Computed values

formula & case & method & remark & result \\
\hline
In vacancy near the interface of pseudomorphic In0.5Ga0.5As on InP(001) & 8.1 Å from interface 1 on the In0.5Ga0.5As side, site with 4 As neighbors & HSE06 hybrid DFT & one site in one model; one charge is only metastable; the defect moves or rebonds away from this site; not converged with the cell's size; this method missed its lab check & energy of the +1/0 transition level relative to the valence-band edge of InP 1.25 eV; E_c − E(+1/0), InP 0.07 eV \\
a P vacancy with added H near the interface of Al2O3 on In-terminated InP(001) & 2.0 Å into the InP from interface 1, the upper cation-terminated (001) face of InP against Al2O3 & r2SCAN meta-GGA & one site in one model; one charge is only metastable; includes a wider rearrangement of the stack; its depth differs with its charge; the same calculation in HSE06 missed its lab check & energy of the 0/-1 transition level relative to the valence-band edge of InP 1.14 eV; energy of the -1/-2 transition level relative to the valence-band edge of InP 1.40 eV \\
P vacancy near the HfO2/In-terminated InP(001) interface & 2.0 Å into the InP from interface 2, the lower cation-terminated (001) face of InP against HfO2, at a site bonded to 4 In & HISS & one site in one model; a metastable level in HSE06; the same calculation in HSE06 missed its lab check & energy of the +3/+2 transition level relative to the valence-band edge of InP 0.85 eV; energy of the +2/+1 transition level relative to the valence-band edge of InP 0.50 eV \\